Calculated properties

low-density a-InGaZnO4 (ρ = 4.75 g/cm³), In atom (bonded to 5 O; 2.66 Å from the defect) at interstitial H (charge +1; as a hydroxyl; nearest metals In at 2.5 Å, In at 2.5 Å, Zn at 2.6 Å, In at 2.7 Å and In at 2.7 Å) by HSE06 on r2SCAN geometries (remark: such values missed their lab check, which had only other elements; a learned potential made the glass) => ¹¹⁵In NMR quadrupolar coupling parameter C_Q 363 MHz